## Hf substituting for Zr in free-standing monolayer 1T-ZrSe2
HSE06 results
remark: not checked against measurements
formation energy when neutral (from hcp Hf and hcp Zr): 0.06 eV

## the aqueous oxidation of the Ge-Ge bond of GeH2(GeH3)-GeH3 (a cluster model of germanium) by H2O2 with HCl, 3 further explicit waters, etchant at 1 mol/L, its parts already together, one-step oxidation
ωB97M-V/C-PCM//B3LYP-D4 results
remark: this method missed its lab check; the change with temperature is unreliable; probably too high, as this functional overestimates saddles with a long O-O bond; ωB97M-V's barriers for Ge and SiGe are far above those from measured etch rates
log10(k_Eyring/s⁻¹) per bond at 80 °C with 1 mol/L pre-associated etchant: -12.4

## isolated system of one neutral selenium atom and one neutral rubidium atom, lowest-lying electronic state obtained
scalar-relativistic r2SCAN results
highest occupied molecular orbital energy at a separation of 2.2 Å: -4.54 eV
highest occupied molecular orbital energy at a separation of 2.4 Å: -4.31 eV

## w-AlN:Sc with Sc at 33.3% of cation sites, 0 GPa, Al32Sc16N48 quasirandom supercell, single configuration
r2SCAN results
static k value perpendicular to the c-axis at fixed strain: 9.45
static dielectric constant along c at fixed strain: 12.89